DFT results

Formula  Symmetry  Case  Method  Remark  Result
W at the Σ13 symmetric tilt grain boundary of hcp Ru with boundary plane (31$\bar{4}$0) and tilt axis [0001]  -  Ru-site substitution, d = 3.6 Å from the GB plane, GB area per solute 0.83 nm²  r2SCAN meta-GGA  this method missed its lab check  impurity segregation energy with respect to the substitutional position in bulk Ru (negative = attractive) -0.11 eV
amorphous In-Zn oxide (In:Zn = 1:3)  -  Zn atom (bonded to 4 O; 3.35 Å from the defect) at interstitial H (charge -1; as H on metal; nearest metals Zn at 1.6 Å, Zn at 1.8 Å, Zn at 1.8 Å, Zn at 2.5 Å and Zn at 3.3 Å)  r2SCAN meta-GGA  such values missed their lab check; a learned potential made the glass; usually not the lowest form at this charge  C_Q (e²qQ/h) of ⁶⁷Zn -17.5 MHz; EFG tensor asymmetry 0.62
glassy phosphosilicate network of composition Si$_{32}$P$_4$O$_{74}$ with 0.125 P atoms per Si  -  one Kr atom, most favorable site in one cell, center to nearest glass atom 2.78 Å before insertion, shortest contact after insertion 2.93 Å for Kr–O  r²SCAN on r²SCAN+rVV10 geometries  not checked against measurements; the glass is a bond-switching model  E$_{sol}$ (vs. free gas, < 0 if bound) 0.29 eV
perovskite SrTiO3 with 1 Al for Ti and 1 interstitial H in 8 formula units  -  lowest arrangement found, stress-free, space group P1  DFT (PBEsol)  not checked against measurements  theoretical energy band gap 1.85 eV
freestanding HfO$_2$ membrane with (001) faces and 6 cation layers, derived from the polar oIII polymorph (Pca2_1)  -  polarization axis c, -1.5% applied biaxial strain, 1 OH⁻ bound to the positively poled surface and as many H⁺ to the negatively poled one per 25 Å² cell  one-shot HSE06 on r²SCAN+rVV10 orbitals and geometries  this method missed its lab check; sensitive to the arrangement of H; the k-mesh can miss a band edge  depth of the bulk valence band maximum below the vacuum level of the positive polar face 7.63 eV; IE from the bulk valence band edge (P⁻ face) 7.97 eV
β-Ga$_2$O$_3$:Sc (C2/m, [Sc] = 6.3×10²⁰ cm⁻³, on 1.67% of Ga sites)  -  ordered array of neutral impurities, 6 nearest-neighbor O, pure host's r2SCAN lattice, spin-orbit coupling neglected  r2SCAN meta-GGA  not checked against measurements  theoretical host bandgap before doping 2.964 eV; theoretical lowest unoccupied minus highest occupied band energy in the doped supercell over the k-point set 3.029 eV
TaN  P-6m2  randomly placed Ta vacancies, 11.8 per 100 lattice sites, or 24% of the Ta sites  LDA on PBEsol geometries  a cell changed shape, which a film might not allow  DOS at E$_F$ 0.27 states/(eV atom)
Cu at the Σ3(111)[1$\bar{1}$0] coherent twin boundary in fcc Ir  -  substitutional solute on the Ir site, 3.12 atoms nm⁻²  PBEsol + SOC + Landauer transport  the same calculation in r2SCAN missed its lab check on pure metals' clean boundaries; may not be converged  impurity-induced excess boundary resistance (resistance × area) 0.211 fΩ m²; ASR (area-specific resistance) 0.349 fΩ m²; ⟨R⟩, average electron reflection probability 38.7 %; Landauer conductance per unit area 1.110 ×10¹⁵ S/m²